Crystal & System & Functional & Remark & Result \\
\hline
OH* dissociation to H* and O* on the Rh(111) surface & - & RPBE//rev-vdW-DF2 & - & activation barrier from the adsorbed reactant 0.97 eV \\
a regular In-O bond near the interface of amorphous SiO2 on amorphous InGaZnO4 & 1.8 Å into the amorphous InGaZnO4 from interface 1, total charge 0, reaction: In-O + H2 → In-H + H-O & HISS + transition-state theory with a kT/h prefactor & one path at one site in one model; not checked against measurements & log10 of the zero-point-corrected forward rate per second (at 125 °C) 8.6; log10 of the zero-point-corrected forward rate per second (at 400 °C) 10.6 \\
the gas-phase dissociative electron attachment e⁻ + LaOF → LaO + F⁻ & - & CCSD(T)//ωB97X-D3(BJ) & not checked against measurements & thermochemical threshold energy at 0 K 2.69 eV \\
bare TiN(100) & bis(cyclopentadienyl)dihydridomolybdenum adsorbed on a full inhibitor layer of acetic acid (bound by AcOH → C2H3O2* + ½ H2; 5.6 per nm²), 1.78 nm² cell & rev-vdW-DF2//r2SCAN+rVV10 & not checked against measurements & molecular adsorption energy (negative if bound) -0.42 eV \\
gaseous BH3(thf) & name: trihydrido(tetrahydrofuran)boron & PBE0-D3(BJ)//ωB97X-D3(BJ) & not checked against measurements; the ion is at best metastable; a dipole-bound anion wouldn't show in this basis & adiabatic electron affinity (the anion is in loosely held pieces) -0.40 eV \\
reaction Pt(acac)2* + H* → Pt(acac)* + Hacac* on Si-terminated PtSi(011) (axes b < a < c) & Hacac: acetylacetone (enol), acac: acetylacetonate & r2SCAN+rVV10//rev-vdW-DF2 & the same calculation in rev-vdW-DF2 missed its lab check; a much lower path may exist; DFT didn't follow the whole path & activation barrier from the separately adsorbed reactants 1.38 eV \\
clean β-Si3N4(0001) surface & O atom (in O2; bonded to O, and to N of the surface) of reacted O3 (split into O (on Si) and O2 (on N and Si)), at a coverage of 0.67/nm² & HSE06 ΔSCF on r2SCAN+rVV10 geometries & not checked against measurements; the surface is metastable, as it has a lower form; other products may be lower; less sure, as electrons probably drifted into a level that the hole pulls down & core-level O 1s binding-energy shift (relative to O bonded to O in gaseous O3) -2.61 eV \\
amorphous InGaZnO4 of low density (5.24 g/cm³) & In atom (bonded to 5 O; 3.65 Å from the defect) at an O vacancy holding one H (charge -1; as H on metal; the missing O was bonded to 2 In and 2 Zn; nearest metals Zn at 2.1 Å, In at 2.2 Å, In at 2.3 Å, Zn at 2.3 Å and Ga at 3.4 Å) & LAK on r2SCAN geometries & such values missed their lab check, which had only other elements; a learned potential made the glass; it may ionize in a larger cell; metals trap two of the electrons, and in HSE06 such forms are almost never as stable as charge +1; the sign means little, as η is near 1 & quadrupole coupling C_Q of ¹¹⁵In 186 MHz \\